Crystal & Space group & Case & Functional & Remark & Result & observed \\
\hline
Sc-Pt-Ga compound ScPt$_{2}$Ga & Fm$\bar{3}$m, cubic & - & PBEsol & doubtful: the cell is unstable against strain in DFT & C$_{11}$ 155.6 GPa; C$_{12}$ 180.7 GPa; C$_{44}$ 35.55 GPa & - \\
B2 CdLa & - & at 2 GPa & PET-OMAD-S (machine-learned potential) & - & C$_{11}$ 43.60 GPa; C$_{12}$ 59.18 GPa; C$_{44}$ 28.36 GPa & - \\
cadmium(II) sulfide (CdS) & Cmc2$_{1}$, orthorhombic & - & PBEsol & - & C$_{11}$ 85.42 GPa; C$_{12}$ 52.37 GPa; C$_{13}$ 45.10 GPa; C$_{33}$ 94.49 GPa; C$_{44}$ 14.93 GPa & - \\
ordered Nb$_{0.5}$Ta$_{0.5}$Al & I4/mmm, tetragonal & - & PET-OMAD-S (machine-learned potential) & doubtful: the cell is unstable against strain in DFT & C$_{11}$ 179.4 GPa; C$_{12}$ 193.0 GPa; C$_{13}$ 87.97 GPa; C$_{33}$ 250.9 GPa; C$_{44}$ 113.9 GPa & - \\
Mo3Ag & P4/mmm & - & PET-OMAD-S (machine-learned potential) & doubtful: the cell is unstable against strain in DFT & C$_{11}$ 377.6 GPa; C$_{12}$ 166.8 GPa; C$_{13}$ 148.9 GPa; C$_{33}$ 297.3 GPa; C$_{44}$ 53.80 GPa & - \\
BeAl2C2 & P-3m1 & - & PBEsol & doubtful: the cell is unstable against strain in DFT & C$_{11}$ 332.2 GPa; C$_{12}$ 161.7 GPa; C$_{13}$ 70.18 GPa; C$_{33}$ 221.8 GPa; C$_{44}$ 43.20 GPa & - \\
C$_{2}$HfSi & R3m, rhombohedral & +0.5% isotropic strain within the (0001) plane & PBEsol & - & C$_{11}$ 283.1 GPa; C$_{12}$ 93.02 GPa; C$_{13}$ 98.40 GPa; C$_{33}$ 365.8 GPa; C$_{44}$ -8.73 GPa & - \\
Ag-In-Sn compound AgInSn & R3m, rhombohedral & - & PET-MAD-S 1.6 (machine-learned potential) & - & C$_{11}$ 52.12 GPa; C$_{12}$ 47.88 GPa; C$_{13}$ 52.51 GPa; C$_{33}$ 67.57 GPa; C$_{44}$ -21.78 GPa & - \\
body-centered cubic elemental rubidium & - & - & PET-OMAD-S (machine-learned potential) & - & C$_{11}$ 4.37 GPa; C$_{12}$ 4.27 GPa; C$_{44}$ 1.75 GPa & C11 = 2.96 GPa (single crystal, 298 K), C12 = 2.44 GPa (single crystal, 298 K), C44 = 1.71 GPa (cubic, single crystal, 170 K) \\
Co-Au-Al compound CoAuAl$_{2}$ & Fm$\bar{3}$m, cubic & - & PET-OMat-S (machine-learned potential) & - & C$_{11}$ 140.5 GPa; C$_{12}$ 142.7 GPa; C$_{44}$ 62.27 GPa & - \\
calcium dicarbide (CaC$_{2}$) & I4/mmm, tetragonal & - & r²SCAN & - & C$_{11}$ 105.8 GPa; C$_{12}$ 31.50 GPa; C$_{13}$ 18.72 GPa; C$_{33}$ 236.3 GPa; C$_{44}$ -0.22 GPa & - \\
CaSnN2 & R-3m & - & PBEsol & doubtful: the cell is unstable against strain in DFT & C$_{11}$ 86.76 GPa; C$_{12}$ 32.99 GPa; C$_{13}$ 41.40 GPa; C$_{33}$ 209.3 GPa; C$_{44}$ -18.27 GPa & - \\
BaFSbZn & P4/nmm, tetragonal & - & PBEsol & doubtful: the cell is unstable against strain in DFT & C$_{11}$ 92.63 GPa; C$_{12}$ 31.47 GPa; C$_{13}$ 35.89 GPa; C$_{33}$ 53.08 GPa; C$_{44}$ -6.49 GPa & - \\
Ag-Cu-Al compound AgCuAl$_{3}$ & P3m1, trigonal & - & EAM (force field) & - & C$_{11}$ 55.99 GPa; C$_{12}$ 94.13 GPa; C$_{13}$ 60.79 GPa; C$_{33}$ 118.3 GPa; C$_{44}$ 5.51 GPa & - \\
zircon-type LuVO4 & I41/amd & at 3 GPa & PET-OMAD-S (machine-learned potential) & - & C$_{11}$ 158.1 GPa; C$_{12}$ 54.42 GPa; C$_{13}$ 64.69 GPa; C$_{33}$ 280.0 GPa; C$_{44}$ -31.71 GPa & - \\
BAlN2 & R-3m & - & PET-OMAD-S (machine-learned potential) & doubtful: the cell is unstable against strain in DFT & C$_{11}$ 381.0 GPa; C$_{12}$ 484.6 GPa; C$_{13}$ 56.90 GPa; C$_{33}$ 812.2 GPa; C$_{44}$ 57.87 GPa & - \\